DFT results

Within r²SCAN, ZnSnPSb (space group I212121) is found to have a formation energy of -0.13 eV atom⁻¹.

Within GGA-PBEsol, TiKOSe (space group Pmm2) is found to have an electronic density of states near the Fermi level (within about 0.2 eV) of 0.531 states/eV per atom, a Fermi-surface average of v_F of 1.931 10⁵ m/s, a spin polarization ratio near the Fermi energy of 95.79 % and a highest spin magnetic moment among all atomic sites of 0.702 μB.